First-principles data

Task: estimate the PET-MAD-S 1.6 (machine-learned potential) result for Mg2Rh3In in P4/mmm (remark: without LO-TO splitting).
Answer: maximum zone-center phonon frequency (no LO-TO splitting) 328 1/cm

Q: What does GGA-PBEsol give for a Rh-for-Si substitution (Rh_Si) in magnesium orthosilicate in Cmc2_1 (on 1 of 6 sublattice sites)?
A: The cell spin magnetic moment is 1 μB and the largest local magnetic moment (spin contribution) is 0.462 μB.